formula; space group; case; functional; remark; result
silicon carbide (SiC); -; migration of the Zr interstitial, 3C, q=+2; HSE06 hybrid DFT; "If the spin changes on the way, to 2 unpaired electrons, the barrier in r2SCAN could be as low as 1.84 eV; this method missed its lab check"; migration barrier (in all three dimensions) 1.99 eV
tetragonal lead titanate; P4mm; interstitial Cr atom; r2SCAN with HSE06 band edges; further charges may be stable; emission width at 300 K (electron capture at charge +3) 0.48 eV
AlCa3Na3P4 (10-10); P63mc; Ca-terminated, with 2 Na beneath; r2SCAN meta-GGA; -; outer atoms move out from slab middle (Ca) -0.27 Å
AuRbO (110); I4/mmm; Rb2AuO2-terminated, with 2 Au beneath; r2SCAN meta-GGA; -; tensile surface stress averaged over directions 0.5 N/m
monoclinic HfO2; P21/c; Mg on Hf's site next to Si on Hf's site; HSE06 hybrid DFT; "some electrons of Mg_Hf–Si_Hf(-3) may be the host's own; some electrons of Mg_Hf–Si_Hf(-4) may be the host's own; Mg_Hf–Si_Hf(-4) may not be converged"; "transition level above valence band (-3/-4) 5.61 eV; transition level below conduction band (-3/-4) 0.08 eV"
alpha-Ga4GeO8; C2/m; N substitutional on O, Wyck. 4i, x/a = 0.11, y/b = 0, z/c = 0.7; HSE06 hybrid DFT; -; "transition level above valence band (+1/0) 0.83 eV; transition level below conduction band (+1/0) 3.43 eV; transition level above valence band (0/-1) 2.65 eV; transition level below conduction band (0/-1) 1.62 eV"
ordered Cd0.25Zn0.75S; P-43m; Li substitutional on Zn, Δμ at the growth limit of lowest defect ΔH_f; r2SCAN with HSE06 band edges; further charges may be stable; formation energy with Fermi level in mid gap 0.00 eV
Ag4CdSi2S7; Cc; F on S's site, site 4a at 0.39 0.2 0.62; r2SCAN with HSE06 band edges; -; "transition level above valence band (+1/-1) 1.77 eV; transition level below conduction band (+1/-1) 0.61 eV"
Nb3Sc11O24; P1; N substitutional on O, 1a position with (x, y, z) = (0.44, 0.84, 0.76); r2SCAN with HSE06 band edges; -; emission width at 300 K (electron capture at charge 0) 0.73 eV
Na2CdCl4; Pbam; (111) surface, ending in Cl over Cl and Na, from the bulk band edges; HSE06 hybrid DFT; -; electron affinity 2.85 eV
InSiTe; R-3m; interstitial H atom, Δμ at the growth limit of lowest defect ΔH_f; r2SCAN+rVV10 with HSE06 band edges; -; formation energy with Fermi level in mid gap 1.51 eV
Sc2ZrZnN; P4/mmm; (001) surface, ending in ZrZn over Sc2N; r2SCAN meta-GGA; -; work function 3.37 eV